r2SCAN meta-GGA predicts that Hf$_{2}$MnRh (P4/mmm) (-1.6% uniaxial strain along [110]) has an electronic DOS in a window of about ±0.2 eV centered on the Fermi energy of 0.245 states/eV per atom, a mean Fermi speed of 4.302 10⁵ m/s, an elastic strain energy of 2.745 meV/atom and an axial stress under uniaxial loading (tensile positive) of -3.384 GPa.

r2SCAN+rVV10 predicts that B$_{3}$V$_{2}$ (Cmcm) (+3% uniaxial strain along [100]) has an electronic DOS in a window of about ±0.2 eV centered on the Fermi energy of 0.395 states/eV per atom, an elastic strain energy of 10.36 meV/atom and an axial stress under uniaxial loading (tensile positive) of 13.20 GPa.

TM predicts that CdIn$_{2}$Zr (P4/mmm) has an electronic DOS in a window of about ±0.2 eV centered on the Fermi energy of 0.300 states/eV per atom.

r2SCAN meta-GGA predicts that LaSc3S4 (Pm-3m) (+1.5% biaxial strain in the (001) plane) has an electronic DOS in a window of about ±0.2 eV centered on the Fermi energy of 0.602 states/eV per atom, an elastic strain energy of 6.726 meV/atom and a mean in-plane stress (negative in compression) of 3.362 GPa.